* Mg9GaSn2 (P4/mmm), In substituting for Sn, 1 in 8: HSE06 hybrid DFT (remark: doubtful: it includes the strain energy of another functional's geometry) energy of substitution 0.2 eV
* Ca2MnBr6 (C2/m, No. 12): SCAN (remark: doubtful: it includes the strain energy of another functional's geometry) ΔEf -2.0 eV/atom
* In2Ga3Sb5 (I-4m2), neutral In vacancy, 30-atom cell: HSE06 hybrid DFT calculated widest gap in the density of states around EF 0.237 eV, calculated energy gap between occupied and unoccupied states 0.000 eV; vs observed: undoped Ga0.6In0.4Sb (alloy, F-43m): band gap = 0.4 eV (polycrystal, 300 K, electrical and optical)
* Au2Al (Cmc21), (010) surface, 8.9 Å film: r2SCAN meta-GGA workfunction 4.7 eV